Calculated properties

| crystal | space group | method | remark | ΔE<sub>f</sub> [eV/atom] |
|---|---|---|---|---|
| In<sub>3</sub>GaPSb<sub>3</sub> | Amm2 | SCAN+rVV10 | - | -0.1 |
| YScAg4 | Cmmm | PET-OMat-S (machine-learned potential) | - | -0.3 |
| LaIn<sub>2</sub>BiTe<sub>4</sub> | P2/m | SCAN | doubtful: it includes the strain energy of another functional's geometry | -0.7 |
| BaPbSe<sub>2</sub> | P6<sub>3</sub>/mmc | RPA@r2SCAN | - | -1.4 |
| MgZn<sub>3</sub>Ge<sub>4</sub>O<sub>12</sub> | C2 | rMS-RPBEl | doubtful: it includes the strain energy of another functional's geometry | -1.6 |
| ZrAu | Pmma | vdW-DF3-opt1 | doubtful: it includes the strain energy of another functional's geometry | -0.5 |
| CaCuGaAl<sub>2</sub> | I4mm | MS2 | - | -0.4 |
| KLi<sub>2</sub>Bi | R-3m | hybrid DFT (HSE06) | - | -0.6 |
| Cd<sub>2</sub>Hg<sub>2</sub>ZnSe<sub>5</sub> | Cm | DFT (r2SCAN) | - | -0.6 |
| Hg<sub>2</sub>SeTe | Pmn2<sub>1</sub> | TPSS | - | -0.1 |
| CaZn<sub>4</sub>Si<sub>3</sub> | P4/mmm | mBEEF | doubtful: it includes the strain energy of another functional's geometry | -0.1 |
| TaPd6Zn | P4/mmm | DFT (r2SCAN) | - | -0.5 |